DFT results

Calculations on the reaction Ru(EtCp)2 → C14H17Ru* + H* (by C-H scission; Ru(EtCp)2 = bis(ethylcyclopentadienyl)ruthenium) at a full inhibitor layer of acetylacetone (enol) (bound by Hacac → C5H7O2* + ½ H2; 2.5 per nm²), less one molecule per cell, on bare Ru(0001) (1.57 nm² cell) with r²SCAN+rVV10 yield a Bader charge of the reacting Ru atom at the transition state of 0.09 e, a Bader charge of the reacting C atom at the transition state of -0.25 e and a Bader charge of the reacting H atom at the transition state of 0.00 e.